Simulation summary

We ran r2SCAN+U on trigonal NiRhAsO6 (P-31c) (remark: may be too low, without LO-TO splitting) and found that its high-frequency edge of the phonon DOS is 711 cm⁻¹.

When monoclinic SrCr(PO4)2 (C2/m) is calculated with r2SCAN+U (remark: has imaginary modes; may be too low, without LO-TO splitting), the high-frequency edge of the phonon DOS is 1174 cm⁻¹.

We ran r2SCAN meta-GGA on hexagonal Dy3CuSiS7 (P6_3) and found that its high-frequency edge of the phonon DOS is 574 cm⁻¹, its highest longitudinal-optic mode frequency at the Brillouin zone centre is 574 cm⁻¹, its arithmetic mean of the phonon frequencies is 221 cm⁻¹, its equivalent Debye temperature for the first phonon frequency moment is 425 K, its maximum phonon gap is 95 cm⁻¹ and its vibrational zero-point energy is 41.2 meV per atom.

When K2WO3S (C2/m) is calculated with r2SCAN meta-GGA, the high-frequency edge of the phonon DOS is 943 cm⁻¹ and the highest longitudinal-optic mode frequency at the Brillouin zone centre is 943 cm⁻¹.

When tetragonal sodium cobalt oxide Na3CoO2 (P4_2/mnm) is calculated with r2SCAN meta-GGA, the high-frequency edge of the phonon DOS is 770 cm⁻¹, the arithmetic mean of the phonon frequencies is 251 cm⁻¹, the equivalent Debye temperature for the first phonon frequency moment is 482 K, the maximum phonon gap is 268 cm⁻¹, the vibrational zero-point energy is 46.7 meV per atom and the specific heat at constant volume at 298 K is 0.808 J g⁻¹ K⁻¹.

When Zr11Os4 (Fm-3m) is calculated with r2SCAN meta-GGA, the high-frequency edge of the phonon DOS is 241 cm⁻¹, the arithmetic mean of the phonon frequencies is 139 cm⁻¹, the equivalent Debye temperature for the first phonon frequency moment is 266 K, the maximum phonon gap is 0 cm⁻¹, the vibrational zero-point energy is 25.8 meV per atom and the specific heat at constant volume at 298 K is 0.203 J g⁻¹ K⁻¹.

When LiNiO2 (C2/m) is calculated with r2SCAN+U, the high-frequency edge of the phonon DOS is 668 cm⁻¹, the highest longitudinal-optic mode frequency at the Brillouin zone centre is 660 cm⁻¹, the arithmetic mean of the phonon frequencies is 382 cm⁻¹, the equivalent Debye temperature for the first phonon frequency moment is 733 K, the maximum phonon gap is 0 cm⁻¹ and the vibrational zero-point energy is 71.1 meV per atom.

When chalcopyrite MgSiP2 is calculated with r2SCAN meta-GGA, the high-frequency edge of the phonon DOS is 521 cm⁻¹, the highest longitudinal-optic mode frequency at the Brillouin zone centre is 521 cm⁻¹, the arithmetic mean of the phonon frequencies is 296 cm⁻¹, the equivalent Debye temperature for the first phonon frequency moment is 568 K, the maximum phonon gap is 50 cm⁻¹ and the vibrational zero-point energy is 55.1 meV per atom.

When tetragonal In2TeS4 (I4/m) is calculated with r2SCAN+rVV10, the high-frequency edge of the phonon DOS is 359 cm⁻¹, the arithmetic mean of the phonon frequencies is 182 cm⁻¹, the equivalent Debye temperature for the first phonon frequency moment is 349 K, the maximum phonon gap is 25 cm⁻¹, the vibrational zero-point energy is 33.9 meV per atom and the specific heat at constant volume at 298 K is 0.332 J g⁻¹ K⁻¹.

When hexagonal Gd2OSeF2 (P6_3/m) is calculated with r2SCAN meta-GGA, the high-frequency edge of the phonon DOS is 529 cm⁻¹, the arithmetic mean of the phonon frequencies is 230 cm⁻¹, the equivalent Debye temperature for the first phonon frequency moment is 441 K, the maximum phonon gap is 0 cm⁻¹, the vibrational zero-point energy is 42.7 meV per atom and the specific heat at constant volume at 298 K is 0.296 J g⁻¹ K⁻¹.

We ran r2SCAN+U on monoclinic sodium chromium fluoride Na3CrF6 (P2_1/c) and found that its high-frequency edge of the phonon DOS is 614 cm⁻¹, its highest longitudinal-optic mode frequency at the Brillouin zone centre is 614 cm⁻¹, its arithmetic mean of the phonon frequencies is 266 cm⁻¹, its equivalent Debye temperature for the first phonon frequency moment is 511 K, its maximum phonon gap is 86 cm⁻¹ and its vibrational zero-point energy is 49.6 meV per atom.

When tetragonal potassium gold fluoride KAuF4 (I4/mcm) is calculated with r2SCAN meta-GGA, the high-frequency edge of the phonon DOS is 631 cm⁻¹, the highest longitudinal-optic mode frequency at the Brillouin zone centre is 631 cm⁻¹, the arithmetic mean of the phonon frequencies is 244 cm⁻¹, the equivalent Debye temperature for the first phonon frequency moment is 469 K, the maximum phonon gap is 273 cm⁻¹ and the vibrational zero-point energy is 45.5 meV per atom.

We ran r2SCAN meta-GGA on inverse spinel CuGa2O4 (Imma) and found that its high-frequency edge of the phonon DOS is 726 cm⁻¹, its arithmetic mean of the phonon frequencies is 368 cm⁻¹, its equivalent Debye temperature for the first phonon frequency moment is 706 K, its maximum phonon gap is 0 cm⁻¹, its vibrational zero-point energy is 68.5 meV per atom and its specific heat at constant volume at 298 K is 0.495 J g⁻¹ K⁻¹.

When Cu2Hg2SF6 (Fd-3m) is calculated with r2SCAN meta-GGA (remark: has imaginary modes; may be too low, without LO-TO splitting), the high-frequency edge of the phonon DOS is 413 cm⁻¹.

We ran r2SCAN+rVV10 on MnInAlSe4 (I-4) and found that its high-frequency edge of the phonon DOS is 381 cm⁻¹, its highest longitudinal-optic mode frequency at the Brillouin zone centre is 381 cm⁻¹, its arithmetic mean of the phonon frequencies is 168 cm⁻¹, its equivalent Debye temperature for the first phonon frequency moment is 322 K, its maximum phonon gap is 68 cm⁻¹ and its vibrational zero-point energy is 31.2 meV per atom.

When rhombohedral cobalt indium sulfide Co3In2S2 (R-3m) is calculated with r2SCAN meta-GGA (remark: may be too low, without LO-TO splitting), the high-frequency edge of the phonon DOS is 418 cm⁻¹.